Simulation summary

With r2SCAN+U, we obtain for SrFePuO6 [P-31c] a magnetic moment at the Fe site of 3.96 μ_B and a magnetic moment at the Pu site of 1.29 μ_B.
With r2SCAN, we obtain for FeCo5In4 [P4/mmm] a magnetic moment at the Fe site of 3.12 μ_B.